r²SCAN gives MgPd₆Zn in P4/mmm, #123 a reflectance at 450 nm of 64 %, a reflectance at 550 nm of 60 %, a reflectance at 633 nm of 58 % and a reflectance at 650 nm of 59 %.
r2SCAN+rVV10 gives La5Bi4S in Immm a reflectance at 450 nm of 37 %, a reflectance at 550 nm of 36 %, a reflectance at 633 nm of 36 % and a reflectance at 650 nm of 36 %.
r²SCAN predicts that Mn₃Fe in I4/mmm, #139 has a reflectance at 450 nm of 55 %, a reflectance at 550 nm of 56 %, a reflectance at 633 nm of 57 % and a reflectance at 650 nm of 58 %.
r²SCAN gives Sr₃Zn₄Ga₂ in C2/m, #12 a reflectance at 450 nm of 33 %, a reflectance at 550 nm of 60 %, a reflectance at 633 nm of 71 % and a reflectance at 650 nm of 72 %.
r²SCAN predicts that Ag5Zn in R-3c has a reflectance at 450 nm of 83 %, a reflectance at 550 nm of 91 %, a reflectance at 633 nm of 92 % and a reflectance at 650 nm of 92 %.
r²SCAN predicts that Sc₂TaAl₉ in P4/mmm, #123 has a reflectance at 450 nm of 52 %, a reflectance at 550 nm of 52 %, a reflectance at 633 nm of 56 % and a reflectance at 650 nm of 57 %.
r²SCAN predicts that Ba₃Pd₃Zn₈ in Immm, #71 has a reflectance at 450 nm of 49 %, a reflectance at 550 nm of 53 %, a reflectance at 633 nm of 60 % and a reflectance at 650 nm of 62 %.
r²SCAN predicts that ScAg3In in Cmcm has a reflectance at 450 nm of 48 %, a reflectance at 550 nm of 50 %, a reflectance at 633 nm of 57 % and a reflectance at 650 nm of 58 %.
r²SCAN predicts that MgNi3In2 in Cmmm has a reflectance at 450 nm of 35 %, a reflectance at 550 nm of 40 %, a reflectance at 633 nm of 45 % and a reflectance at 650 nm of 47 %.
r²SCAN predicts that NbVNiIr in Pmmm, #47 has a reflectance at 450 nm of 59 %, a reflectance at 550 nm of 61 %, a reflectance at 633 nm of 63 % and a reflectance at 650 nm of 63 %.
r²SCAN gives ZrPd₂Pt in Cmcm, #63 a reflectance at 450 nm of 57 %, a reflectance at 550 nm of 59 %, a reflectance at 633 nm of 54 % and a reflectance at 650 nm of 53 %.
r²SCAN predicts that Ni₄Zn₅ in I4/mmm, #139 has a reflectance at 450 nm of 44 %, a reflectance at 550 nm of 52 %, a reflectance at 633 nm of 56 % and a reflectance at 650 nm of 57 %.
r²SCAN predicts that CoIr₂Pd in R-3m, #166 has a reflectance at 450 nm of 69 %, a reflectance at 550 nm of 74 %, a reflectance at 633 nm of 78 % and a reflectance at 650 nm of 78 %.
r²SCAN gives La₃Zr₂TaN₆ in C2/m, #12 a reflectance at 450 nm of 13 %, a reflectance at 550 nm of 27 %, a reflectance at 633 nm of 69 % and a reflectance at 650 nm of 71 %.
r²SCAN predicts that ZrTi₃Rh₂ in P4mm, #99 has a reflectance at 450 nm of 56 %, a reflectance at 550 nm of 63 %, a reflectance at 633 nm of 60 % and a reflectance at 650 nm of 60 %.
r²SCAN gives TaFeP in Pnma a reflectance at 450 nm of 53 %, a reflectance at 550 nm of 54 %, a reflectance at 633 nm of 57 % and a reflectance at 650 nm of 57 %.
r2SCAN+rVV10 gives HfSnBi in P4/nmm, #129 a reflectance at 450 nm of 51 %, a reflectance at 550 nm of 49 %, a reflectance at 633 nm of 49 % and a reflectance at 650 nm of 49 %.
r²SCAN gives V3MoRu in C2/m a reflectance at 450 nm of 61 %, a reflectance at 550 nm of 60 %, a reflectance at 633 nm of 61 % and a reflectance at 650 nm of 61 %.
r²SCAN predicts that Ca2NiSn3 in Cm has a reflectance at 450 nm of 53 %, a reflectance at 550 nm of 53 %, a reflectance at 633 nm of 54 % and a reflectance at 650 nm of 55 %.
r²SCAN gives beta-DyAl₃ a reflectance at 450 nm of 60 %, a reflectance at 550 nm of 60 %, a reflectance at 633 nm of 61 % and a reflectance at 650 nm of 61 %.
r²SCAN gives SrYPd₂P₂ in P-3m1, #164 a reflectance at 450 nm of 40 %, a reflectance at 550 nm of 45 %, a reflectance at 633 nm of 52 % and a reflectance at 650 nm of 52 %.
r²SCAN predicts that Y5NiIr4 in P4/mmm has a reflectance at 450 nm of 32 %, a reflectance at 550 nm of 48 %, a reflectance at 633 nm of 61 % and a reflectance at 650 nm of 63 %.
r²SCAN predicts that BaLaZn2 in P4/mmm has a reflectance at 450 nm of 62 %, a reflectance at 550 nm of 62 %, a reflectance at 633 nm of 58 % and a reflectance at 650 nm of 58 %.
r²SCAN predicts that PuZn₂P₂ in P-3m1, #164 has a reflectance at 450 nm of 40 %, a reflectance at 550 nm of 36 %, a reflectance at 633 nm of 32 % and a reflectance at 650 nm of 31 %.